Simulation summary

* Zr2GeSiO8 [Pmmm]: HSE03 calculated bandgap 2.84 eV
* ZrHf3S8, sheet: hybrid DFT (HSE06) calculated bandgap 2.06 eV
* cubic strontium titanate [Pm-3m]: r2SCAN0 calculated bandgap 4.42 eV [experiment: band gap = 3.25 eV (cubic perovskite)]
* Eu2CdZn [P4/mmm], pressurized to 3 GPa: DFT (r2SCAN) calculated bandgap 0.00 eV
* orthorhombic silicon disulfide: optB88-vdW calculated bandgap 2.35 eV
* HgSiBi2 [P3m1], pressurized to 4.5 GPa: DFT (PBEsol) calculated bandgap 0.00 eV
* matlockite-type BaFI [P4/nmm], uniaxial strain ε = -0.75% along [110]: DFT (PBE) calculated bandgap 4.06 eV
* RbNbF3 [Pm-3m], at 8 GPa: DFT (PBEsol) calculated bandgap 0.00 eV
* Ge4NH4Cl, freestanding sheet: revPBE calculated bandgap 1.44 eV
* SrPbHf2O6 [I-42m]: DFT (PBE) calculated bandgap 3.49 eV
* ScZnInO4 [R3m], uniaxial strain ε = -0.8% along [11-20]: r2SCAN+rVV10 calculated bandgap 2.28 eV
* SnSi4C5 [P3m1], (0001) in-plane biaxial strain of -1.2%: hybrid DFT (HSE06) calculated bandgap 1.33 eV
* In3PAsBi [Pm], on the lattice of In3PAsSb: hybrid DFT (HSE06) (remark: doubtful: the step to a band edge, which was taken from another method's bands, may not hold here) calculated bandgap 0.00 eV
* Ge5Si3 [P3m1], -3.6% uniaxial strain along [0001], other dimensions held: DFT (r2SCAN) calculated bandgap 0.31 eV
* Ba2Bi2O5 [P2_1/c]: HSE06@PBE calculated bandgap 3.08 eV
* Li4MoO4 [I4/m]: DFT (PBE) calculated bandgap 0.00 eV
* brookite (titanium dioxide), uniaxial strain ε = -3% along [001]: DFT-LDA calculated bandgap 2.16 eV [experiment: unstrained TiO2 (brookite, Pbca): band gap = 3.2 eV (approximate)]
* Zr2Ga6C [Fm-3m]: DFT-LDA calculated bandgap 0.00 eV
* Mg2LaTaO6 [P4/mmm]: DFT (PBEsol) calculated bandgap 0.00 eV
* rhombohedral aluminum carbide: HSEsol calculated bandgap 2.14 eV [experiment: band gap = 3.0 eV (approximate value)]
* Ba2H3NS6 [P-62m]: HSE06@PBE calculated bandgap 1.53 eV
* Cd4Se3Te [Cm]: vdW-DF-cx calculated bandgap 0.26 eV
* Pd2GeSi [P4/mmm], at 8 GPa: DFT (PBEsol) calculated bandgap 0.00 eV
* KMnP [P4/nmm], (001) in-plane biaxial strain of +3%: DFT (PBE) (remark: not the ground state) calculated bandgap 0.00 eV